Crystal; Symmetry; Case; Theory; Remark; Result
CuAu-ordered GaAlAs2; P-4m2; Sn on As's site, an ordered alloy; DD-RSH-CAM; "a lower state may be missing; this method missed its lab check on levels"; "ZPL of the conduction-band-to-defect transition (initial charge state 0) 1.42 eV; dFC (electron capture, initial charge state 0) 0.24 eV; mean phonon energy of the q → q − 1 electron-capture transition with q = 0 29 meV; lower limit on the Huang–Rhys factor for electron capture by a center of charge 0 8.4; classical barrier for nonradiative electron capture in the 0 charge state 1.45 eV; PL band maximum ħω_max for radiative capture of a CBM electron in charge state 0 1.18 eV"
α-Al₂O₃(0001) (hydroxylated, bridging OH: 15.3 nm⁻²); -; "band of the bend of OH bonded to two Al and Hf (the 3rd highest in wavenumber of 3 such; 2 modes per cell) at the reacting site after the step O-H* + Hf(OMe)4 → O-Hf(OMe)3* + MeOH, 1.4 nm² cell"; GGA-PBEsol; "not checked against measurements; the product may have lower forms; less sure, as it couples to atoms that were held; rough, from few k-points"; in-plane IR intensity per cell (x + y) 830 km/mol
isolated neutral Sc–Xe atom pair; -; lowest electronic state found; scalar-relativistic r²SCAN; -; "splitting between the two lowest-energy electron configurations found (R = 3.5 Å) 0.08 eV; splitting between the two lowest-energy electron configurations found (R = 3.75 Å) 0.05 eV"
cubic InAs; F4̄3m, no. 216; germanium replacing arsenic at the intrinsic stacking fault on the (111) plane, charge -1; r²SCAN (VASP); -; "germanium Bader net charge at the nearest site to the fault plane -0.5 e; minimum Ge–In separation for the site nearest the fault plane 2.589 Å; Ge off-site displacement (site nearest the fault plane) 0.00 Å; net atomic charge of Ge from Bader analysis, far from the fault -0.5 e; d_min(Ge–In) far from the fault 2.588 Å; off-site shift Δr(Ge) at a site remote from the fault 0.00 Å"